At the HSE06 hybrid DFT level, Ba on Hf's site next to Nb on Hf's site in monoclinic HfO2 (P21/c) (remark: the host may rearrange around Ba_Hf(0)) shows a binding energy (positive if they attract) (between neutral defects) of 2.70 eV.